Computed values

With PBEsol+DMFT, we obtain for the Hf-Fe-Ir compound HfFe6Ir (P4/mmm, #123) (at the lattice parameters of VFe6Ir) a max. long-lived d moment (PM state) of 1.914 Bohr magnetons and a max. instantaneous d moment of 2.414 Bohr magnetons.
Calculations on a sheet of ordered In0.75Ga0.25Te (uniaxially strained by +0.75% along a shortest lattice vector) with DFT-LDA yield a hole effective mass (harmonic mean over directions) of 2.828 m0.
With HSE06+BSE, we obtain for CS2 (Cmce) (at 1.5 GPa) a binding energy Eb of the lowest-energy direct exciton of 1.848 eV and a lowest dipole-allowed exciton energy of 3.215 eV.
With r²SCAN, we obtain for the Ca-Ga-Sn compound CaGaSn (P6_3/mmc, #194) (under 2 GPa pressure) an average volume per atom of 24.6 Å³/atom.
With optB88-vdW, we obtain for the Ni-Ga compound NiGa2 (P4/mmm, #123) a N(E) within ~0.2 eV of EF of 0.517 states/eV per atom and an average electron speed at the Fermi level of 6.408 10⁵ m/s.
With SevenNet-0 (machine-learned potential), we obtain for NbZn2Co (P4/mmm) a ΔEf of -0.05 eV atom⁻¹.
With MACE-MPA-0 (machine-learned potential), we obtain for the Ti-Mo-Ru compound Ti5Mo4Ru (P4/mmm, #123) a frequency of the lowest Γ-point optical mode (negative values denote imaginary frequencies) of 31.11 1/cm.
Calculations on BaHfAs2O8 (C2/m, #12) with HSE (remark: doubtful: two programs disagree under PBEsol) yield a CBM effective mass of 0.48 m0.
With PET-OMat-S+D3(BJ) (machine-learned potential), we obtain for gallium aluminum arsenide (GaAl2As3) (P3m1, #156) (biaxially strained by +2.4% in the (0001) plane) an average volume per atom of 23.7 Å³/atom.
With r²SCAN, we obtain for Ca2Ni6SnC (R-3m) a ΔEf of -0.22 eV atom⁻¹.
With r²SCAN, we obtain for scandium antimonide (ScSb2) (P4/nmm, #129) a compression modulus of 71 GPa.
Calculations on CrPt3 (I4/mmm) with GGA-PBEsol yield a volumetric mass density of 18.43 g/cm^3, a nearest-neighbor distance averaged over all atoms of 2.712 Å, an a-axis length of 3.854 Å, a c of 15.46 Å and a ⟨dNN⟩ (Pt site, 12-fold coordination) of 2.728 Å.